Simulation summary

Crystal  System  Theory  Result
HfO2, polar orthorhombic phase (Pca21)  in-plane cell vectors of the polar phase's (011) plane scaled by -2% biaxial strain, own orientation of lowest energy  r²SCAN+rVV10  ECN of Hf 6.8; d_mean(Hf), bond length 2.119 angstrom; ECN of O 3.4; d_mean(O), bond length 2.117 angstrom
Hf0.5Zr0.5O2, polar orthorhombic phase (Pca21)  (101)-oriented film at +1% biaxial strain, single Hf16Zr16O64 special quasirandom structure  r²SCAN+rVV10  ECN of Hf 6.8; d_mean(Hf), bond length 2.139 angstrom; ECN of Zr 6.7; d_mean(Zr), bond length 2.151 angstrom; ECN of O 3.4; d_mean(O), bond length 2.144 angstrom